At the LAK + Landauer transport level, the Σ11 (110) twist grain boundary in bcc Mo (remark: the same calculation in r2SCAN missed its lab check) shows a specific resistance of 1.09 fΩ m², a ⟨R⟩, average electron reflection probability of 54.8 % and a ballistic Landauer conductance per unit area of 0.5029 ×10¹⁵ S/m².

At the PBEsol + Landauer transport level, the asymmetric 48° grain boundary (-1 1 0 2)/(-1 1 0 0) in hcp Ru (remark: the same calculation in r2SCAN missed its lab check; may not be converged) shows a specific resistance of 0.568 fΩ m², an average reflection probability R for electrons incident from the (-1 1 0 2) grain of 51.9 %, an average reflection probability R for electrons incident from the (-1 1 0 0) grain of 41.5 % and a ballistic Landauer conductance per unit area of 0.8225 ×10¹⁵ S/m².

According to r2SCAN + Landauer transport, the Al/Al via interface, fcc (111) on both sides, with 8 O atoms/nm² at the interface (listed from the bottom up, close-packed rows parallel, the two leads aligned) (remark: this method missed its lab check on sharp joins of pure metals; an idealized interface) has a specific resistance of 0.844 fΩ m², a ⟨R⟩, average electron reflection probability of 54.2 % and a ballistic Landauer conductance per unit area of 0.6417 ×10¹⁵ S/m².

According to LAK + Landauer transport, IrAl (CsCl prototype) with Al-for-Ir substitution at the asymmetric (3 -4 0)/(2 -11 10) CSL boundary (Σ75, 52.2°) (lowest arrangement found, 2.98 antisite atoms per nm²) (remark: the same calculation in r2SCAN missed its lab check on pure metals' clean boundaries; a lower structure may exist; may not be converged) has a specific resistance of 11.8 fΩ m², a ⟨R⟩, average electron reflection probability of 76.9 % and a ballistic Landauer conductance per unit area of 0.06502 ×10¹⁵ S/m².

According to PBEsol+SOC + Landauer transport, the asymmetric 38.8° grain boundary (-8 -11 10)/(16 -5 -2) (Σ95) in fcc Ir (remark: the same calculation in r2SCAN missed its lab check) has a specific resistance of 0.663 fΩ m², an average reflection probability R for electrons incident from the (-8 -11 10) grain of 54.2 %, an average reflection probability R for electrons incident from the (16 -5 -2) grain of 56.9 % and a ballistic Landauer conductance per unit area of 0.8377 ×10¹⁵ S/m².

According to PBEsol+SOC + Landauer transport, the fcc Ir(111) / CsCl-type RhAl(110) junction (listed from the bottom up, matched at 15:8 surface cells, strained by up to 1.6%, close-packed rows parallel) (remark: the same calculation in r2SCAN missed its lab check on sharp joins of pure metals; an idealized interface) has a specific resistance of 2.35 fΩ m², a mean electron reflectivity seen from the lower Ir of 85.2 %, a mean electron reflection probability for incidence from the upper RhAl of 38.9 % and a ballistic Landauer conductance per unit area of 0.2639 ×10¹⁵ S/m².

According to r2SCAN + Landauer transport, a contact between two silicon-terminated (111) faces of fluorite-phase CoSi2 with 11.4 chlorine atoms per square nanometer in between (listed from the bottom up, close-packed rows parallel, the two leads twinned) (remark: this method missed its lab check on sharp joins of pure metals; an idealized interface; tunneling, so only an order of magnitude) has a specific resistance of 256 fΩ m², a ⟨R⟩, average electron reflection probability of 99.5 % and a ballistic Landauer conductance per unit area of 0.003884 ×10¹⁵ S/m².

According to r2SCAN + Landauer transport, the interface between two C40 NbSi2(0001) slabs with 6.7 interfacial O atoms per nm² (listed from the bottom up, close-packed rows parallel) (remark: this method missed its lab check on sharp joins of pure metals; an idealized interface; may not be converged; it has moments that may be an artifact) has a specific resistance of 7.25 fΩ m², a ⟨R⟩, average electron reflection probability of 71.5 % and a ballistic Landauer conductance per unit area of 0.09856 ×10¹⁵ S/m².